Formula  Case  Method  Remark  Quadrupole coupling eQVzz/h of ⁹¹Zr [MHz]
monoclinic ZrO₂  N_O-Ti_Zr, charge 0, spin 1/2, on the O site with 3 Zr at a mean 2.09 Å, about C1 symmetry, nucleus: Zr with 6 O at 2.05 to 2.25 Å and 1 N at 2.18 Å, 2.18 Å from the atom with the most spin  PBEsol on HSE06 geometries  not checked against measurements; this charge is never the stable one  -25.5